Computed values

Calculations on Cs2CuTaSe4 (Fddd) with r2SCAN+rVV10 yield an energy of formation of -1.2 eV/atom.

Calculations on NaSr₂(SO₄)(SeO₄)(OH) (#152) with DFT-r2SCAN yield a density of 3.73 g/cm³ and a cohesive energy of 4.51 eV/atom.

Calculations on NiAs-type IrSb with DFT-r2SCAN yield a shear modulus of 67 GPa and a Young's modulus of 178 GPa.

With DFT-HSE06, we obtain for Ag₂HgGeTe₃S (#8) a computed least direct gap of 0.75 eV.

Calculations on the (11-22) surface of ScMo3N6 (P6322) with DFT-r2SCAN yield a surface energy of 1.0 J/m2.

Calculations on CaCdBe(SO4)F4 (I-4m2) with DFT-r2SCAN yield a volume of 12 Å³/atom.

Calculations on Tl₃ScIn₂Se₆ (#12) with r2SCAN+rVV10 yield an energy of formation of -0.9 eV/atom.

Calculations on a (100)-oriented K₂PdSi₅S₁₂ surface (#127) with DFT-r2SCAN yield a surface energy of 0.1 J/m2.

Calculations on NaMoAs (#148) with r2SCAN+rVV10 yield a net moment of 0.0 μB/atom.

Calculations on Sr2Bi2O5 (Pnma) with DFT-r2SCAN yield a shear modulus of 28 GPa and a Young's modulus of 72 GPa.

Calculations on a (210)-oriented CoB surface (#62) (slab: large) with DFT-r2SCAN yield an adsorption energy of H by r2SCAN of -0.32 eV, an adsorption energy of Cl by r2SCAN of -0.70 eV and an adsorption energy of H less that of Cl by r2SCAN of 0.38 eV.

With DFT-r2SCAN, we obtain for Ta₅Al₃C (#193) a shear modulus of 132 GPa and a Young's modulus of 323 GPa.